DFT results

| formula | symmetry | case | theory | remark | result |
|---|---|---|---|---|---|
| Bi1 Hf4 In1 | Cmmm, orthorhombic | - | PBEsol | - | calculated band gap 0.00 eV |
| Ni1 Ta1 | P4/mmm, tetragonal | neutral Ni vacancy (V(Ni)), supercell size: 32 atoms | r2SCAN | - | DOS within ~0.4 eV of EF 0.899 states/eV per atom |
| Co6 Ge6 Zr1 | Immm, orthorhombic | As substitutional on Ge (As(Ge)) (site 3 of 3), 1-in-12 replacement | HSE06 | doubtful: it includes the strain energy of another functional's geometry | substitution energy -0.12 eV |
| CaLa4Te5 | I4/m | neutral C interstitial, 30-atom cell, from the pure elements | r2SCAN | - | formation enthalpy 0.97 eV |
| Ag1 Cu1 Li2 O4 Sr2 | C2, monoclinic | - | PBEsol | - | electron effective mass 1.16 m0 |
| LaY5P6 | C2/m | - | HSE06 | - | DOS within ~0.4 eV of EF 0.056 states/eV per atom |
| β-zirconium monosilicide | - | Al substitutional on Si (Al(Si)), 1-in-12 replacement | PBEsol | - | DOS within ~0.4 eV of EF 0.318 states/eV per atom |
| β1-Cu3Al | Fm-3m, cubic | Ag substitutional on Al (Ag(Al)), 1-in-8 replacement | PBEsol | doubtful | substitution energy 1.16 eV |
| ordered Al2In0.5Ga0.5NAs2 | Cm, monoclinic | - | PET-OMAD-S (machine-learned potential) | doubtful: the cell and its end members may not have kept one structure | enthalpy of mixing ΔH_mix from the Cm end members In5GaN2As4 and Al5GaN2As4 21.66 meV/atom |
| Al2 Ni2 Pt1 Ru1 | P4mm, tetragonal | neutral Ru vacancy (V(Ru)), supercell size: 24 atoms | PBEsol | - | DOS within ~0.4 eV of EF 0.787 states/eV per atom |
| Ca3Cu7ZnAg | R-3m | - | PBEsol | - | DOS within ~0.4 eV of EF 0.452 states/eV per atom |
| Ge1 Se3 Sn2 | P3m1, trigonal | - | PET-OMAD-S (machine-learned potential) | without LO-TO splitting | highest optical phonon frequency at Γ 165 cm⁻¹ |
| Ag1 Cr1 S4 Ti1 | P2/m, monoclinic | Mg substitutional on Ag (Mg(Ag)) (site 1 of 2), 1-in-4 replacement | PBEsol+DMFT | - | maximum long-time d-shell magnetic moment in the paramagnetic phase 2.885 μB; largest equal-time local magnetic moment of any d shell 3.156 μB |
| ordered In0.2Al0.8P0.6Sb0.4 | R3m, rhombohedral | - | r²SCAN+SOC | - | directional harmonic mean hole mass ⟨1/mh*⟩⁻¹ 0.237 m0 |
| Hf3Ta4C7 | Cm | N substituting for C (site 6 of 7), 1 in 21 | r²SCAN+SOC | doubtful: it includes the strain energy of another functional's geometry | substitution energy -1.25 eV |
| Ag3 Ba2 S2 Se2 | I4/mmm, tetragonal | - | SevenNet-l3i5 (machine-learned potential) | - | second-order elastic constant C44 15.37 GPa; ν_VRH 0.331; polycrystalline P-wave velocity 3.220 km/s; aggregate shear-wave velocity VS 1.617 km/s; Debye temperature from elastic constants 182.8 K |
| Ni6 Sn1 Sr2 | C2/m, monoclinic | - | r2SCAN | - | mean atomic volume 16.8 A^3/atom |
| Ga1 Mn2 Mo1 | P4/mmm, tetragonal | W substitutional on Mo (W(Mo)), 12.5% W substitution | PBEsol+DMFT | - | maximum long-time d-shell magnetic moment in the paramagnetic phase 0.727 μB; largest equal-time local magnetic moment of any d shell 2.106 μB |
| NiAs-type niobium monosulfide(10-10) slab | - | thickness t = 11.3 Å | mBEEF | doubtful: it includes the strain energy of another functional's geometry | surface energy 0.60 J/m2 |
| Co1 Ni3(11-20) slab | R-3m, rhombohedral | thickness t = 3.7 Å | PBEsol+DMFT | - | calculated band gap 0.00 eV |
| SiO2 | P1 | - | r2SCAN | - | a 4.917 angstrom; lattice parameter b 7.087 angstrom; c 7.093 angstrom |
| Li4 O5 U1(110) slab | I4/m, tetragonal | thickness t = 4.7 Å | HSE06 | - | calculated direct gap Eg,dir 4.259 eV |
| Bi1 Ca2 Sb1(11-20) slab | R3m, rhombohedral | thickness t = 7.3 Å | LDA | doubtful | workfunction 4.02 eV |
| Ba1 Fe1 O6 Os1 | P312, trigonal | neutral F at an interstitial site (F(i)), supercell size: 27 atoms | HSE06 | doubtful | net μ_spin per cell 5 μB; maximum local spin moment 3.335 μB |